Calculated properties

| formula | space group | system | functional | result | observed |
|---|---|---|---|---|---|
| LaF3 (lanthanum fluoride) | P63/mmc | uniaxial strain ε = +2% along [0001] | TASK | onset of strong absorption (10 per μm) 8.002 eV; reflectance at 589 nm 4.867 %; refractive index at 589 nm 1.566; extinction coefficient at 589 nm 0.000; refractive index at 193 nm 1.696; extinction coefficient at 193 nm 0.000 | unstrained LaF3 (P-3c1): refractive index 1.639 (single crystal, at 325 nm, 300 K) |
| YLuLa2O6 | P-3m1 | - | SCAN | onset of strong absorption (10 per μm) 4.768 eV; reflectance at 589 nm 12.80 %; refractive index at 589 nm 2.114; extinction coefficient at 589 nm 0.000; refractive index at 193 nm 2.787; extinction coefficient at 193 nm 1.002 | - |
| SnS2 (tin disulfide) | P-6m2 | - | r²SCAN+D3(BJ) | onset of strong absorption (10 per μm) 2.025 eV; reflectance at 589 nm 29.65 %; refractive index at 589 nm 3.276; refractive index at 193 nm 2.552; extinction coefficient at 193 nm 2.325 | SnS2 (P-3m1): refractive index 2.16 (at 589 nm, least principal value) |
| cubic strontium titanate | - | +3% [001]/[110] shear strain | r²SCAN | onset of strong absorption (10 per μm) 3.052 eV; reflectance at 589 nm 19.01 %; refractive index at 589 nm 2.546; extinction coefficient at 589 nm 0.000; refractive index at 193 nm 1.633; extinction coefficient at 193 nm 0.816 | unstrained SrTiO3 (cubic, Pm-3m): refractive index 2.38 (at 656.3 nm) |
| Ba2HfGeO6 | P4/mmm | - | MS1 | onset of strong absorption (10 per μm) 4.433 eV; reflectance at 589 nm 13.80 %; refractive index at 589 nm 2.182; extinction coefficient at 589 nm 0.000; refractive index at 193 nm 2.569; extinction coefficient at 193 nm 1.054 | - |
| Fr3NaBrCl3 | Amm2 | - | mBEEF | onset of strong absorption (10 per μm) 6.029 eV; reflectance at 589 nm 5.608 %; refractive index at 589 nm 1.621; extinction coefficient at 589 nm 0.000; refractive index at 193 nm 1.949; extinction coefficient at 193 nm 0.244 | - |
| BaSn2O3 | C2/c | at a pressure of 2 GPa | GGA-PBEsol | onset of strong absorption (10 per μm) 1.939 eV; reflectance at 589 nm 27.43 %; refractive index at 589 nm 3.032; extinction coefficient at 589 nm 0.675; refractive index at 193 nm 1.725; extinction coefficient at 193 nm 1.177 | - |
| TiZr2S5Se | Cm | -1.5% biaxial strain parallel to (001) | r²SCAN+D3(BJ) | onset of strong absorption (10 per μm) 1.458 eV; reflectance at 589 nm 39.92 %; refractive index at 589 nm 3.625; extinction coefficient at 589 nm 1.657; refractive index at 193 nm 1.990; extinction coefficient at 193 nm 1.908 | - |
| orthorhombic CsPbBr3 | Pnma | -2.4% uniaxial strain along [010] | MGGAC | onset of strong absorption (10 per μm) 4.564 eV; reflectance at 589 nm 10.66 %; refractive index at 589 nm 1.970; extinction coefficient at 589 nm 0.000; refractive index at 193 nm 1.872; extinction coefficient at 193 nm 1.313 | - |
| In2GaAlN4 | Amm2 | -0.5% uniaxial strain along [100] | B3PW91 | onset of strong absorption (10 per μm) 3.275 eV; reflectance at 589 nm 17.96 %; refractive index at 589 nm 2.471; extinction coefficient at 589 nm 0.003; refractive index at 193 nm 2.613; extinction coefficient at 193 nm 0.734 | - |
| Bi2S3 (bismuth sulfide) | P21/m | - | PBEsol0 | onset of strong absorption (10 per μm) 3.004 eV; reflectance at 589 nm 29.18 %; refractive index at 589 nm 3.349; extinction coefficient at 589 nm 0.000; refractive index at 193 nm 0.991; extinction coefficient at 193 nm 2.174 | - |
| Ag2Bi2ZrO4Se2 | I4/mmm | - | BEEF-vdW | onset of strong absorption (10 per μm) 1.519 eV; reflectance at 589 nm 34.50 %; refractive index at 589 nm 3.702; refractive index at 193 nm 1.680; extinction coefficient at 193 nm 2.018 | - |
| ordered MgTiIrIn0.5Al0.5 | P-4m2 | -0.5% biaxial strain parallel to (001) | MVS | onset of strong absorption (10 per μm) 1.611 eV; reflectance at 589 nm 57.10 %; refractive index at 589 nm 5.801; extinction coefficient at 589 nm 2.799; refractive index at 193 nm 1.524; extinction coefficient at 193 nm 2.352 | - |
| BeMnTe2 | I-42d | - | RS-DDH | onset of strong absorption (10 per μm) 3.151 eV; reflectance at 589 nm 22.55 %; refractive index at 589 nm 2.808; extinction coefficient at 589 nm 0.000; refractive index at 193 nm 2.541; extinction coefficient at 193 nm 2.127 | - |
| ordered PbCdS1.5Se0.5 | Pmm2 | - | CAM-B3LYP | onset of strong absorption (10 per μm) 5.075 eV; reflectance at 589 nm 14.14 %; refractive index at 589 nm 2.205; extinction coefficient at 589 nm 0.000; refractive index at 193 nm 2.782; extinction coefficient at 193 nm 0.656 | - |
| rock-salt magnesium telluride | - | uniaxial strain ε = +0.5% along [001] | r²SCAN | onset of strong absorption (10 per μm) 2.991 eV; reflectance at 589 nm 26.15 %; refractive index at 589 nm 3.093; extinction coefficient at 589 nm 0.000; refractive index at 193 nm 1.693; extinction coefficient at 193 nm 2.774 | - |
| alpha-PbO2-type tin dioxide | Pbcn | -3% biaxial strain parallel to (100) | GGA-PBEsol | onset of strong absorption (10 per μm) 3.557 eV; reflectance at 589 nm 15.50 %; refractive index at 589 nm 2.290; extinction coefficient at 589 nm 0.132; refractive index at 193 nm 2.186; extinction coefficient at 193 nm 0.743 | unstrained SnO2 (P42/mnm): refractive index 2 (mean index) |
| LaAlSe2 | Cm | - | GW (G0W0 from r²SCAN) | onset of strong absorption (10 per μm) 2.315 eV; reflectance at 589 nm 33.44 %; refractive index at 589 nm 3.721; extinction coefficient at 589 nm 0.273; refractive index at 193 nm 2.540; extinction coefficient at 193 nm 2.080 | - |
| Ta3SBr7 | Cm | uniaxially strained by +3% along [010], zero transverse strain | HSE06+D3(BJ) | onset of strong absorption (10 per μm) 1.744 eV; reflectance at 589 nm 14.32 %; refractive index at 589 nm 2.202; extinction coefficient at 589 nm 0.168; refractive index at 193 nm 2.395; extinction coefficient at 193 nm 0.865 | - |
| montroydite (HgO) | Pnma | - | HSE06+D3(BJ) | onset of strong absorption (10 per μm) 3.529 eV; reflectance at 589 nm 17.61 %; refractive index at 589 nm 2.446; extinction coefficient at 589 nm 0.000; refractive index at 193 nm 2.175; extinction coefficient at 193 nm 1.339 | refractive index 2.5 (montroydite, orthorhombic, at 589 nm, single value) |
| Mg3Al2P4 | C2/c | at 1.5 GPa | mTASK | onset of strong absorption (10 per μm) 4.151 eV; reflectance at 589 nm 20.32 %; refractive index at 589 nm 2.642; extinction coefficient at 589 nm 0.000; refractive index at 193 nm 2.781; extinction coefficient at 193 nm 2.669 | - |
| LiAgCrO4 | I-4 | uniaxial strain ε = +3.6% along [001] | r²SCAN | onset of strong absorption (10 per μm) 1.995 eV; reflectance at 589 nm 29.59 %; refractive index at 589 nm 3.174; extinction coefficient at 589 nm 0.780; refractive index at 193 nm 1.795; extinction coefficient at 193 nm 0.948 | - |
| KNiO6I | P312 | uniaxial strain ε = +1.2% along [0001] | RS-DDH | onset of strong absorption (10 per μm) 3.734 eV; reflectance at 589 nm 12.87 %; refractive index at 589 nm 2.119; extinction coefficient at 589 nm 0.000; refractive index at 193 nm 1.782; extinction coefficient at 193 nm 0.885 | - |
| ordered Mg0.5Cd0.5SnO2 | Pmm2 | - | r²SCAN+D3(BJ) | onset of strong absorption (10 per μm) 1.579 eV; reflectance at 589 nm 26.00 %; refractive index at 589 nm 2.674; extinction coefficient at 589 nm 0.977; refractive index at 193 nm 1.708; extinction coefficient at 193 nm 1.188 | - |